DFT results

Formula & Case & Method & Shortest Te-F distance (center to ligand) [Å] & Longest Te-F distance (center to ligand) [Å] & Smallest F-Te-F angle [degrees] & Largest F-Te-F angle [degrees] \\
\hline
gaseous TeF3⁻ & singlet, anion of: tellurium trifluoride & ωB97X-D3(BJ) & 1.927 & 2.047 & 84 & 169 \\